Within PBE0-D3(BJ)//ωB97X-D3(BJ), gaseous c-C5HF7 (name: 1,3,3,4,4,5,5-heptafluorocyclopentene) (remark: not checked against measurements) is found to have a first VDE of the corresponding monoanion of 1.90 eV.
Within r²SCAN, a Zn atom (bonded to 4 O; 3.53 Å from the defect) at interstitial H (charge -1; as H on metal; nearest metals In at 1.8 Å, Ga at 1.9 Å, In at 2.8 Å, In at 3.0 Å and In at 3.2 Å) in amorphous In-Ga-Zn oxide (In:Ga:Zn = 3:1:1) (remark: not checked against measurements; a learned potential made the glass; usually not the lowest form at this charge; without the cell's charged background, about 0.2 eV higher per unit of positive charge; with the core hole its sign may differ) is found to have an initial-state Zn 1s core-level binding energy shift relative to the Zn average in the defect-free film of -0.08 eV and a defect-induced initial-state shift in the Zn 1s binding energy of the same atom of 0.04 eV.
The reaction Si2H5* + H* → SiH2* + SiH4(g) (elimination from an adsorbed fragment; the group's SiH3 leaves with the other site's H, and its Si atom bonds to that site) at the two atoms of one dimer (Ge-Si2H5 and Ge-H) on otherwise H-covered Si(001)-2×1 (2.36 nm² cell) was studied in transition-state theory on RPBE//r²SCAN+rVV10 (remark: not checked against measurements; a lower path may exist), where its log10(k/s⁻¹) at 400 °C equals -0.8, its log10(k/s⁻¹) at 600 °C equals 2.9, its log10(k/s⁻¹) at 800 °C equals 5.2 and its log10(k/s⁻¹) at 1000 °C equals 6.8.
the gas-phase reaction ZrI4 → ZrI3 + I was studied in RPBE//PBE0-D3(BJ) (remark: not checked against measurements), where its heat of reaction, ΔH, at 298 K equals 302.1 kJ mol⁻¹.
Within r²SCAN ΔSCF, an O atom (neighbours Zn at 1.92 Å (which has 3 O), Zn at 1.96 Å (4 O), Zn at 2.03 Å (4 O), Zn at 2.06 Å (5 O); 2.75 Å from the defect) at an O vacancy (charge +2; the missing O was bonded to 1 In and 3 Zn; nearest metals In at 2.3 Å, Zn at 2.4 Å, Zn at 2.5 Å, Zn at 2.7 Å and Zn at 3.3 Å) in amorphous indium zinc oxide with an atomic In:Zn ratio of 1:2 (remark: not checked against measurements; a learned potential made the glass; without the cell's charged background, about 0.2 eV higher per unit of positive charge) is found to have a core-electron binding energy shift ΔCEBE of O 1s from the O mean in the defect-free film of 0.52 eV.
A C atom (in C2H5; bonded to 2 H and C, and to Si of the surface) of reacted GaEt3 (split into C4H10Ga (on Si) and C2H5 (on Si)) on bare Si(100), with buckled dimers (p(2×2)) (coverage 0.85 per nm²) was studied in r²SCAN ΔSCF on r²SCAN+rVV10 geometries (remark: its lab check passed, but had no case like this; other products may be lower), where its E$_{B}$(C 1s) (adsorbate-free surface E$_{vac}$ = 0, calibrated to one experimental line) equals 289.21 eV.
the gas-phase reaction [Cu(NMe2)]2 → 2 Cu(NMe2) was studied in a collision-limit estimate on CCSD(T)//PBE0-D3(BJ) (remark: not checked against measurements), where its log10 of an upper bound on the high-pressure rate constant in s⁻¹ at 200 °C equals -9.9, its log10 of an upper bound on the high-pressure rate constant in s⁻¹ at 300 °C equals -4.7 and its log10 of an upper bound on the high-pressure rate constant in s⁻¹ at 400 °C equals -1.1.
the gas-phase dissociative ionization e⁻ + tBuBr → tBu⁺ + Br + 2 e⁻ (parent molecule: tert-butyl bromide) was studied in B2GP-PLYP-D3(BJ)//ωB97X-D3(BJ) (remark: this method's mean absolute error is over its lab check's limit), where its 0 K thermochemical limit for the reaction equals 9.60 eV.
The reaction Hf-O + H2 → Hf-H + H-O of one molecule with one Hf-O bond in amorphous-phase HfSiO$_{4}$ (one typical reaction site, bond length 2.24 Å, first shell of the attacked Hf: 6 O, of the leaving O: 1 Si and 2 Hf at 104° and 127° to the bond) was studied in rev-vdW-DF2 on r²SCAN+rVV10 geometries (remark: the same calculation in r2SCAN+rVV10 missed its lab check on reaction energies; a learned potential made the glass; other bonds change too; the search is unsure in glasses with a metal; the attacked bond doesn't fully break), where its net reaction energy E$_{rxn}$ (reference: molecule in vacuum and empty glass matrix, negative values favorable) equals 1.47 eV.
the 180° polarization domain wall on the (010) plane of orthorhombic ZrO$_{2}$ (space group No. 29, Pca2_1) (with the tetragonal pattern reversed and the polar layers in register, which is locally Pbca, strained across the polar axis by 0% along a and -1.5% along b) was studied in PBEsol (remark: not checked against measurements), where its ΔP across the wall, with O crossing the cation plane equals 130.5 μC cm⁻².
The point defect $\mathrm{V_{O}}$ in cubic magnesia [Fm-3m] (charge state +2) was studied in r²SCAN (remark: such values missed their lab check), where its O 1s core-electron binding energy shift ΔCEBE referenced to defect-free bulk (initial-state model, mean of 10 atoms at a distance of 2.9 Å from the defect centre) equals 1.00 eV.
The point defect $\mathrm{Al_{N}}$ in trigonal ditantalum nitride [P-31m] (lowest-energy inequivalent site, rich limits bounded by the elemental phases or spontaneous vacancy formation, competing compounds not considered) was studied in RPBE on r²SCAN geometries (remark: not checked against measurements), where its solution energy of Al under Ta-rich conditions, relative to bulk Al equals 4.12 eV and its solution energy of Al under N-rich conditions, relative to bulk Al equals 6.47 eV.
Within HSE06, tetragonal (P42/nmc) HfO$_{2}$ co-doped with La on 12.5% and Ce on 6.25% of the cation sites, with compensating vacancies on 3.12% of the O sites (σ = 0, single SQS configuration, Hf$_{26}$La$_{4}$Ce$_{2}$O$_{62}$) (remark: the same calculation in r2SCAN+rVV10 missed its lab check; the tetragonal cell is distorted, and is tetragonal only on average; the cell is held, and may deform if free) is found to have a one third of the trace of the static dielectric tensor at fixed strain of 25.9, a minimum principal static dielectric constant (clamped, constant strain) of 22.9, an intermediate principal static κ at fixed strain of 26.8 and a highest principal static relative permittivity at constant strain of 28.0.
an extra Cu atom in amorphous Ti42C17N41 (relaxed from the largest voids, mean over sites) was studied in r²SCAN (remark: not checked against measurements; a learned potential made the glass), where its dissolution energy relative to bulk Cu equals 0.65 eV.
Within transition-state theory on optB88-vdW//r²SCAN+rVV10, bis(cyclopentadienyl)ruthenium adsorbed on OH-terminated amorphous TiO$_{2}$ (4.1 OH nm⁻²) (surface cell area 1.46 nm², p = 10 Pa) (remark: not checked against measurements; one patch of a glass that a learned potential made) is found to have a log10 of the equilibrium fractional coverage of the molecular (non-dissociated) precursor state at 250 °C, ignoring its reactions of -1.9.
Within rev-vdW-DF2//r²SCAN+rVV10, the reaction O-H* + WF6 → O-WF5* + HF on methylated a-SiO$_{2}$ (SiOCH model) with 2.8 Si-CH$_{3}$ and 1.4 OH per nm² (simulation cell cross-section 1.45 nm²) (remark: not checked against measurements; one patch of a glass that a learned potential made; the slab may have a lower form) is found to have a reaction energy with the products still adsorbed, referenced to the separated reactants of -0.22 eV, a reaction energy between isolated reactants and isolated products of -0.14 eV and an energy required to desorb the gaseous product of 0.08 eV.
the gas-phase dissociative ionization e⁻ + BHEt → BEt + H⁺ + 2 e⁻ was studied in ωB97M-V//ωB97X-D3(BJ) (remark: not checked against measurements), where its 0 K thermochemical limit for the reaction equals 16.56 eV.
The point defect $\mathrm{O_{P}}$ in zincblende gallium(III) phosphide [F-43m] (overall spin moment 0 μB when the defect charge is +1, 1 μB when it is 0) was studied in HISS (remark: other motions may carry the capture; this level is far from its measurements; such barriers missed their lab check, and real ones can be far lower), where its ΔE$_{b}$ for e⁻ capture (Marcus), initial charge state +1 equals 0.13 eV.
Within r²SCAN, Cl at the coincidence interface of Ru(0001) with β-Si$_{3}$N$_{4}$(0001) (area per solute 1.58 nm², supercell with 25:3 surface cells, rotation angle 30°, in-plane strains in Si$_{3}$N$_{4}$ of 2.6% and 2.6%) (remark: not checked against measurements; an idealized interface, with no sites tried inside the Si3N4; includes a transfer of charge that parted faces wouldn't have) is found to have a solute free-surface segregation energy, Si$_{3}$N$_{4}$ fracture surface vs bulk Ru substitutional site (negative if favourable) of -5.97 eV.
Within ωB97M-V//ωB97X-D3(BJ), the dissociation of gaseous FSO₃H⁺ into OSFO₂ and H⁺ (parent molecule: fluorosulfonic acid) (remark: not checked against measurements) is found to have a 0 K dissociation energy of 6.07 eV.
Within LDA, (Gd, Ta) co-doped monoclinic ZrO$_{2}$ (P21/c) with 3.12% Gd and 3.12% Ta on the cation sites (σ = 0, single SQS configuration, Zr$_{30}$GdTaO$_{64}$) (remark: not checked against measurements) is found to have a minimum pseudocubic lattice parameter of 5.090 angstrom, a length of the middle pseudocubic axis of 5.188 angstrom and a pseudocubic long-axis length of 5.239 angstrom.
the surface reaction SiH$_{2}$Br$_{2}$(a) → SiH$_{2}$Br(a) + Br(a) on the Si termination of hexagonal MoSi$_{2}$(10-11) was studied in harmonic transition-state theory on RPBE//rev-vdW-DF2 (remark: the saddle is mainly another motion than the bond's breaking; further bonds break past the saddle; the reactant is unbound in this method, so this means little), where its log10(k$_{f}$/s⁻¹) at 200 °C equals 9.1, its log10(k$_{f}$/s⁻¹) at 300 °C equals 9.6 and its log10(k$_{f}$/s⁻¹) at 400 °C equals 9.9.
Vacancy-mediated nitrogen diffusion on the silicon sublattice in 4H-silicon carbide [P6$_{3}$mc] (path: the lowest for long-range travel within one plane, charge -2) was studied in r²SCAN (remark: the supercell may bias an open shell's anisotropy; not checked against measurements), where its minimum eigenvalue of ΔP$_{ij}$ = P$_{ij}$(saddle) − ⟨P$_{ij}$(ground state)⟩, averaged over orientations, P being the elastic dipole tensor (positive for expansion) equals -9.9 eV, its middle eigenvalue of ΔP = P$_{saddle}$ − ⟨P$_{ground}$ state⟩, with ⟨ ⟩ the average over orientations (positive for lattice expansion) equals 12.5 eV and its ΔP$_{max}$, largest principal elastic dipole of the transition state after subtracting the orientation-averaged ground-state dipole (positive for dilatation of the crystal) equals 30.9 eV.
The (101) surface of VAl3 [I4/mmm] (outer planes as cut: Al/Al/Al/V at depths of 0.0/0.9/1.7/2.6 Å, axes: 3.8 × 3.8 × 8.3 Å) was studied in RPBE//rev-vdW-DF2 (remark: not checked against measurements), where its vacuum work function equals 4.51 eV.
Within BEEF-vdW on rescaled rev-vdW-DF2 geometries, Cl adsorbed on Si-terminated NiSi$_{2}$(111) (Cl at 2.0 at./nm², strongest binding site) (remark: the same calculation in rev-vdW-DF2 missed its lab check on pure metals) is found to have an adsorption energy (Cl taken from gaseous HCl minus ½ H2, negative if exothermic) of -1.25 eV.
the dissociation of SiCl$_{3}$N(C(CH$_{3}$)(NCH$_{3}$))(CH$_{3}$)* into SiCl$_{2}$N(C(CH$_{3}$)(NCH$_{3}$))(CH$_{3}$)* and Cl* on Si-terminated CoSi$_{2}$(111) was studied in r²SCAN+rVV10//rev-vdW-DF2 (remark: not checked against measurements; a lower, chelated state may have been missed), where its reaction energy relative to isolated adsorbed species, without coadsorbate interactions equals -1.78 eV.
monoclinic (P21/c) HfO2 with La on 12.5% of the cation sites and compensating vacancies on 3.12% of the O sites, with the dopants clustered on neighbouring sites (Hf$_{28}$La$_{4}$O$_{62}$ supercell, zero stress) was studied in r²SCAN, where its one third of the trace of the static dielectric tensor at fixed strain equals 22.0, its minimum principal static dielectric constant (clamped, constant strain) equals 18.0, its intermediate principal static κ at fixed strain equals 21.5 and its highest principal static relative permittivity at constant strain equals 26.6.
Within r²SCAN, an O atom (bonded to 2 In, 1 Ga and 1 Zn; 3.49 Å from the defect) at interstitial H (charge +1; as a hydroxyl; nearest metals In at 2.5 Å, Zn at 2.6 Å, Zn at 2.8 Å, Ga at 2.9 Å and Zn at 3.2 Å) in low-density non-crystalline InGaZnO$_{4}$ (mass density 5.53 g/cm³) (remark: such values missed their lab check; a learned potential made the glass) is found to have a NQCC C_Q for ¹⁷O of -2.24 MHz and a quadrupolar asymmetry parameter η$_{Q}$ of 0.69.
Within r²SCAN-D4//ωB97X-D3(BJ), gaseous GaH2Me (name: dihydrido(methyl)gallium) (remark: not checked against measurements) is found to have an adiabatic IP of 9.17 eV, an electron affinity (adiabatic) of 0.23 eV and a first VDE of the corresponding monoanion of 0.87 eV.
Within r²SCAN, ZnO:Ge (P6₃mc) with [Ge] = 5.9×10²⁰ cm⁻³ (1.39% of Zn sites) (periodically repeated neutral dopants, lattice constants fixed at the undoped r2SCAN values, no SOC) (remark: not checked against measurements) is found to have a Fermi velocity relative to that of the undoped band, corrected for supercell zone folding of 1, a fraction of spectral weight remaining in the unfolded band at the Fermi surface (FS) of 94 %, a Ge contribution to the band at the Fermi level of 1.8 % and a percentage contribution of the replaced atom to the undoped band at the Fermi level of 0.6 %.
polar orthorhombic (Pca21) ZrO2 with Y on 3.12% of the cation sites, Sc on 3.12% of the cation sites and compensating vacancies on 1.56% of the O sites (stress-free, one quasi-random Zr30YScO63 cell, uniform polarization reversal through the tetragonal structure) was studied in HSE06 on r²SCAN+rVV10 geometries, where its calculated bandgap (at the transition state) equals 5.25 eV.
subsurface O migration toward the (110) surface of Rh (1.6 O atoms/nm², from the lowest-energy site at a depth of 2.15–4.3 Å to the lowest-energy site within 2.15 Å below the surface) was studied in RPBE + harmonic transition-state theory on rescaled rev-vdW-DF2 geometries and vibrations, where its log₁₀ k (T = 200 °C, k in s⁻¹) equals 2.9, its log₁₀ k (T = 300 °C, k in s⁻¹) equals 4.7 and its log₁₀ k (T = 400 °C, k in s⁻¹) equals 6.0.